Rb$_2$S [#225], same cell size and shape as Rb$_2$Se by PBE+D2 -> theoretical band gap 1.8 eV